First-principles data

Within r2SCAN meta-GGA, arsenopyrite-type RuSbTe (P21/c) (temperature: 300) is found to have a mean free path above which phonons carry half of the heat at 300 K (Boltzmann transport, r²SCAN) of 88.0 nm.
Na4CdP2 (R-3m) was studied in r²SCAN+rVV10, where its mean free path above which phonons carry half of the heat at 300 K (Boltzmann transport, r²SCAN) equals 17.6 nm, its isotopically pure average lattice thermal conductivity at 300 K (r2SCAN, BTE) equals 2.51 W m-1 K-1, its four-phonon scattering fraction for heat-carrying modes at 300 K from the Boltzmann transport equation with r2SCAN equals 10 % and its phonon thermal conductivity κ_ph in the direction where it is highest, from the Boltzmann equation with r2SCAN at 300 K equals 2.59 W m-1 K-1.
Within r²SCAN+rVV10, KLiCdSe2 (P3m1) is found to have a mean free path above which phonons carry half of the heat at 300 K (Boltzmann transport, r²SCAN) of 25.1 nm, an isotopically pure average lattice thermal conductivity at 300 K (r2SCAN, BTE) of 2.29 W m-1 K-1, a four-phonon scattering fraction for heat-carrying modes at 300 K from the Boltzmann transport equation with r2SCAN of 12 %, a phonon thermal conductivity κ_ph in the direction where it is highest, from the Boltzmann equation with r2SCAN at 300 K of 2.64 W m-1 K-1 and a κ_lat of a polycrystal with 50 nm grains normalised to the single-crystal value (vdW-corrected r2SCAN, T = 300 K) of 62 %.
ZnPbP14 (Pnma) was studied in r2SCAN meta-GGA, where its mean free path above which phonons carry half of the heat at 300 K (Boltzmann transport, r²SCAN) equals 19.2 nm and its four-phonon scattering fraction for heat-carrying modes at 300 K from the Boltzmann transport equation with r2SCAN equals 7 %.